Computed values

* W$_{5}$B$_{21}$ in No. 176: r2SCAN (remark: in the model cell's axes, which needn't be the real crystal's) C$_{12}$ 108 GPa, C$_{13}$ 148 GPa, C$_{33}$ 560 GPa, C$_{44}$ 272 GPa